{"formula": "NaCaP", "sg": "P6̄2m", "xc": "PET-OMAD-S (machine-learned potential)", "C44 [GPa]": 33.16, "Poisson's ratio from the Hill-averaged bulk and shear moduli": 0.216, "longitudinal sound velocity vl (polycrystalline) [km/s]": 5.954, "shear sound speed (polycrystalline) [km/s]": 3.584, "Debye temperature ΘD from the average sound velocity [K]": 420.0}